Formula, Method, Remark, Electron barrier height [eV], Hole barrier height [eV]
cubic Fe4N(110) on an orthorhombic GeSe(001) substrate, r2SCAN+rVV10 with HSE06 band edges, this method failed a lab check: a barrier's change between two metals on one substrate, 0.87, 0.47
orthorhombic Pd3B(001) on an α-CdP2(100) substrate, r2SCAN+rVV10 with HSE06 band edges, this method failed a lab check: a barrier's change between two metals on one substrate, 1.18, 0.94